Compound  Space group  Functional  Remark  Incompressibility [GPa]
tetragonal ZnBeGe<sub>2</sub>As<sub>4</sub>  #82  GGA-PBEsol  -  72
monoclinic La-Pd-Zn compound La<sub>2</sub>Pd<sub>2</sub>Zn  #12  r²SCAN  -  79
orthorhombic Rh-Cu-Al compound Rh<sub>6</sub>CuAl<sub>5</sub>  #65  PET-MAD-S 1.6 (machine-learned potential)  -  185
tetragonal barium iron rhodium arsenide BaFeRhAs<sub>2</sub>  #119  SevenNet-0 (machine-learned potential)  -  56
hexagonal Mg-Sc-Ga compound MgScGa  #189  GGA-PBEsol  -  70
tetragonal Ti-V-Mn compound Ti<sub>2</sub>V<sub>2</sub>Mn  #139  GGA-PBEsol  -  166
monoclinic Pb<sub>7</sub>S<sub>3</sub>Se<sub>4</sub>  #12  PET-OMAD-S (machine-learned potential)  -  49
tetragonal Co-Ni-Cu compound Co<sub>2</sub>NiCu<sub>2</sub>  #107  GGA-PBEsol  -  204
tetragonal lithium radium silver arsenide LiRaAgAs<sub>2</sub>  #119  GGA-PBEsol  -  54
TaNbVW9  Imm2  PET-MAD-S 1.6 (machine-learned potential)  -  211
orthorhombic Cu-Au compound Cu<sub>8</sub>Au  #71  EAM (force field)  -  113
KTlSe2  I4/mcm  GGA-PBEsol  -  22
Ca4MgTe5  R-3m  PET-MAD-S 1.6 (machine-learned potential)  -  42
rhombohedral rubidium tungsten chloride RbWCl<sub>6</sub>  #166  GGA-PBEsol  -  11
orthorhombic Cu<sub>2</sub>SiSeTe<sub>2</sub>  #36  MACE-MPA-0 (machine-learned potential)  -  48
hexagonal yttrium iridium aluminum boride Y<sub>2</sub>Ir<sub>6</sub>AlB<sub>3</sub>  #187  r²SCAN  -  234
monoclinic AlGaBAs<sub>3</sub>  #8  PET-OMAD-S (machine-learned potential)  -  82
trigonal scandium hafnium tin carbide Sc<sub>3</sub>HfSn<sub>2</sub>C<sub>2</sub>  #156  PET-MAD-S 1.6 (machine-learned potential)  -  94
orthorhombic sodium lithium copper arsenide NaLiCuAs  #40  PET-MAD-S 1.6 (machine-learned potential)  -  36
Y6BS5  C2/m  SevenNet-l3i5 (machine-learned potential)  -  88
tetragonal cadmium mercury zinc selenide CdHg<sub>2</sub>Zn<sub>2</sub>Se<sub>5</sub>  #119  GGA-PBEsol  -  56
Ti2FeIr  P4/mmm  r²SCAN  -  191
monoclinic Fe-Pd-Al compound Fe<sub>2</sub>Pd<sub>8</sub>Al  #12  GGA-PBEsol  -  191
orthorhombic Nb<sub>3</sub>As<sub>2</sub>P  #44  GGA-PBEsol  -  185
rhombohedral SnPbSSe  #166  MACE-MPA-0 (machine-learned potential)  -  48
rhombohedral ScAsO<sub>3</sub>  #160  HSE06  -  93
FrLuS2  R-3m  GGA-PBEsol  -  48
tetragonal GaAlAgLiS<sub>4</sub>  #82  HSE06  -  56
monoclinic hafnium tantalum niobium carbide Hf<sub>3</sub>TaNb<sub>2</sub>C<sub>6</sub>  #12  PET-MAD-S 1.6 (machine-learned potential)  -  251
cubic manganese beryllium selenide Mn<sub>3</sub>BeSe<sub>4</sub>  #215  r²SCAN  not the ground state  61
Mg2In6Ga  Immm  MACE-MPA-0 (machine-learned potential)  -  40
ordered LiBa0.5Sr0.5P  C2/m, monoclinic  GGA-PBEsol  -  45